Compound	Symmetry	Functional	Result
C$_{10}$H$_{11}$MnO$_{3}$	P2$_{1}$/m	r²SCAN+rVV10 shifted to the HSE06 gap	index of refraction at 589 nm along a principal axis tilted 40° from a 1.84; n$_{b}$(589 nm) 1.87; index of refraction at 589 nm for light polarized 34° from the c-axis 1.89
Zn$_{2}$MnP$_{2}$O$_{8}$	P2$_{1}$/c	r²SCAN+U shifted to the HSE06 gap	index of refraction at 589 nm for light polarized 59° from the c-axis 1.64; n$_{b}$(589 nm) 1.67; index of refraction at 589 nm along a principal axis tilted 29° from a 1.67
C$_{3}$H$_{4}$N$_{6}$O$_{2}$	P2$_{1}$/c	r²SCAN+rVV10 shifted to the HSE06 gap	index of refraction at 589 nm for light polarized 32° from the c-axis 1.66; n$_{b}$(589 nm) 1.78; index of refraction at 589 nm along a principal axis tilted 40° from a 1.93
Li2CaRhF8	Cmmm	r²SCAN shifted to the HSE06 gap	refractive index along the a axis at 589 nm 1.56; n$_{b}$(589 nm) 1.70; refractive index for 589 nm light polarised parallel to the c-axis 1.60
cobalt manganese aluminum oxide CoMnAlO$_{4}$	P4$_{1}$22	r²SCAN+U shifted to the HSE06 gap	index of refraction at 589 nm for light polarized perpendicular to the c-axis 2.15; refractive index for 589 nm light polarised parallel to the c-axis 1.92
C$_{4}$H$_{8}$AgNO$_{3}$S$_{2}$	P2$_{1}$/c	r²SCAN+rVV10 shifted to the HSE06 gap	n$_{b}$(589 nm) 1.77; index of refraction at 589 nm for light polarized 11° from the c-axis 1.84; index of refraction at 589 nm along a principal axis tilted 12° from a 1.90
Nd$_{2}$NI$_{3}$	C2/m	r²SCAN+rVV10 shifted to the HSE06 gap	n$_{b}$(589 nm) 2.41; index of refraction at 589 nm for light polarized 25° from the c-axis 2.42; index of refraction at 589 nm along a principal axis tilted 57° from a 2.51
BaZnC$_{2}$O$_{6}$	R$\bar{3}$	r²SCAN shifted to the HSE06 gap	index of refraction at 589 nm for light polarized perpendicular to the c-axis 1.76; refractive index for 589 nm light polarised parallel to the c-axis 1.59
GaI3	P21/c	r²SCAN shifted to the HSE06 gap + SOC	n$_{b}$(589 nm) 2.24; refractive index at 589 nm normal to the ab plane 2.26; refractive index along the a axis at 589 nm 2.27
thallium yttrium bismuth sulfide Tl$_{2}$YBiS$_{4}$	P2/m	r²SCAN shifted to the HSE06 gap + SOC	n$_{b}$(589 nm) 3.70; index of refraction at 589 nm approximately perpendicular to the bc-plane 3.79; index of refraction at 589 nm for light polarized 8° from the c-axis 3.91
cesium silver telluride CsAgTe$_{2}$	C2/m	r²SCAN+rVV10 shifted to the HSE06 gap	refractive index at 589 nm normal to the ab plane 2.32; n$_{b}$(589 nm) 2.74; refractive index along the a axis at 589 nm 3.54
BaSeHI	C2/m	r²SCAN+rVV10 shifted to the HSE06 gap	index of refraction at 589 nm along a principal axis tilted 49° from a 1.95; n$_{b}$(589 nm) 1.96; index of refraction at 589 nm for light polarized 35° from the c-axis 1.98
Sr4Th3ZrN8	R-3m	r²SCAN shifted to the HSE06 gap	index of refraction at 589 nm for light polarized perpendicular to the c-axis 2.94; refractive index for 589 nm light polarised parallel to the c-axis 2.92
Cs3Rb2KAs2	P3m1	r²SCAN+rVV10 shifted to the HSE06 gap	index of refraction at 589 nm for light polarized perpendicular to the c-axis 1.92; refractive index for 589 nm light polarised parallel to the c-axis 3.20
AlNaOS	Pmc2$_{1}$	r²SCAN shifted to the HSE06 gap	refractive index along the a axis at 589 nm 1.90; n$_{b}$(589 nm) 1.80; refractive index for 589 nm light polarised parallel to the c-axis 1.76
mercury aluminum bromide HgAlBr$_{4}$	P$\bar{1}$	r²SCAN+rVV10 shifted to the HSE06 gap	RI at 589 nm (vibration direction 33° from b) 1.95; index of refraction at 589 nm along a principal axis tilted 31° from a 2.00; index of refraction at 589 nm for light polarized 38° from the c-axis 2.28